Simulation summary

Calculations on a C atom (in C2F3O2; bonded to 2 O and C) of reacted CF3COOH (split into C2F3O2 (on Si) and H (on O)) on dehydrated amorphous SiO₂ surface exposing strained silicon atoms and bearing 1.4 free OH groups per square nanometer (surface coverage 0.69 nm⁻²) with r²SCAN ΔSCF on r²SCAN+rVV10 geometries (remark: its lab check passed, but had no case like this; one small patch, and a learned potential made the glass; the surface is metastable, as it has a lower form; other products may be lower; less sure, as electrons probably drifted into a level that the hole pulls down) yield a core-level C 1s binding energy (from the vacuum level of the adsorbate-free surface, calibrated to one measured line) of 295.73 eV.
Calculations on a C atom (bonded to 2 H and 2 C; 3.4 Å above the adsorbate-free surface's top heavy atom) of intact adsorbed HexSH on pristine Ru(0001) (surface coverage 0.99 nm⁻²) with RPBE ΔSCF on r²SCAN+rVV10 geometries (remark: its lab check passed, but had no case like this; at best metastable, as a reacted form is lower) yield a core-level C 1s binding energy (from the Fermi level, calibrated to one measured line) of 284.76 eV.
Calculations on a C atom (bonded to 2 N, and to 3 Mo of the surface) of intact adsorbed 1,3-dimethylimidazol-2-ylidene on bare Mo(110) (coverage 0.89 per nm²) with PBEsol ΔSCF on r²SCAN+rVV10 geometries (remark: its lab check passed, but had no case like this) yield a core-level C 1s binding energy (from the Fermi level, calibrated to one measured line) of 285.04 eV.
Calculations on a C atom (bonded to 2 H, C and S) of intact adsorbed EtSH on a-Al₂O₃ (7.2 F/nm²) (surface coverage 0.90 nm⁻²) with r²SCAN ΔSCF on r²SCAN+rVV10 geometries (remark: its lab check passed, but had no case like this; one small patch, and a learned potential made the glass; the surface is metastable, as it has a lower form; a bond of the surface opens) yield a core-level C 1s binding energy (from the vacuum level of the adsorbate-free surface, calibrated to one measured line) of 292.22 eV.